Simulation summary

crystal, system, theory, remark, result
the bcc Mo(110) / 7 atomic planes of N-terminated rock-salt TiN(111) / fcc Cu(111) junction, "listed from the bottom up, matched at 10:9:12 surface cells, strained by up to 1.9%, each crystal's close-packed rows turned from the last one's by 0° then 29°", r2SCAN, an idealized interface, interlayer distance from the TiN to the overlying Cu 1.76 Å; shortest N-Cu distance across the top TiN/Cu interface 1.94 Å; shortest Ti-Cu distance across the top TiN/Cu interface 2.79 Å
bcc W(110) / 1 atomic plane of bcc Ta(110) / bcc W(110) junction, "layers bottom-up, max. strain 2.7%, close-packed directions parallel", r2SCAN, an idealized interface, plane-to-plane distance from the topmost tantalum layer to the first tungsten layer above it 2.29 Å; shortest tantalum–tungsten distance between the tantalum and the tungsten on top of it 2.80 Å
fcc Cu(111)–fcc Cu(111) contact with a bcc Mo(110) interlayer 2 monolayers thick, "bottom layer first, near-coincidence cell with 10, 8 and 10 surface unit cells, strain no more than 1.1%, twist angles between neighbouring crystals' close-packed directions θ1 = 6°, θ2 = 6°, leads mutually twinned", r2SCAN, an idealized interface, plane-to-plane distance from the lowest molybdenum layer to the copper layer directly beneath it 2.26 Å; min. interfacial d(Cu-Mo) (bottom Cu to Mo layer) 2.63 Å